aqueous-phase H₂O₂ oxidation of the SiH₂(SiH₃)-SiH₃ cluster model of Si at its Si-Si bond, 1 M etchant, 3 extra explicit solvent waters, competing path to the lowest found, oxidation in multiple steps by ωB97M-V/SMD//B3LYP-D4 (remark: this method missed its lab check) → Gibbs energy barrier at 25 °C (largest rise from the reactants or any minimum reached first) 140.4 kJ/mol